1. interstitial B at the coincidence interface of B20 CoSi(001) with Ta-terminated WC-type TaN(0001), one solute atom per 1.54 nm², matched at 8:21 surface cells, rotated by 0°, TaN strained by -0.5% and -1.5%: r2SCAN (remark: not checked against measurements; an idealized interface, with no sites tried inside the TaN; r2SCAN probably overstates its magnetism; the host has moments that may be an artifact; the interface was relaxed in a higher electronic state) segregation energy at the most stable site, relative to an interstitial site in bulk CoSi (negative = favourable) -2.75 eV